Computed values

Ruddlesden-Popper Sr5Ti4O13 with 1 K_Sr + 1 Ta_Ti in a supercell of 2 formula units, lowest arrangement found, stress-free, space group C2, the ideal Ruddlesden-Popper cell's axes a ≤ b by LDA (remark: the same calculation in PBEsol on the r2SCAN+rVV10 structure missed its lab check) → ε∞,aa 5.65, ion-clamped dielectric constant along b 5.65, high-frequency relative permittivity parallel to the c axis 5.27
perovskite CaTiO3 with 4 La for Ca and 4 Sc for Ti in 8 formula units, one quasi-random cell, stress-free, space group P1, pseudocubic axes a ≤ b ≤ c by PBEsol (remark: the same calculation in PBEsol on the r2SCAN+rVV10 structure missed its lab check) → ε∞,aa 5.37, ion-clamped dielectric constant along b 5.44, high-frequency relative permittivity parallel to the c axis 5.40
Ca5Zr4O13 member of the Ruddlesden-Popper homologous series, stress-free, space group Cmc21, the ideal Ruddlesden-Popper cell's axes a ≤ b by LDA (remark: the same calculation in PBEsol on the r2SCAN+rVV10 structure missed its lab check) → ε∞,aa 4.55, ion-clamped dielectric constant along b 4.55, high-frequency relative permittivity parallel to the c axis 4.44